Computed values

With transition-state theory on r2SCAN+rVV10 (no better than guessing on published processes), we obtain for the initial uptake of tetrakis(dimethylamido)hafnium after the inhibitor trimethoxy(propyl)silane (100 Pa; a full layer wherever it stays) on uncovered W(110) compared with a SiOCH surrogate, methylated amorphous SiO2 carrying 2.8 Si-bound CH3 and 1.4 OH per nm² (10 Pa precursor partial pressure) (remark: this method missed its lab check on sticking probabilities; first steps on ideal surfaces, not a film's selectivity; one patch of a glass that a learned potential made; the slab may have a lower form; this approach missed its lab check on selectivity) a log10 of the uptake rate on W(110) over that on SiOCH (150 °C) of -15.6.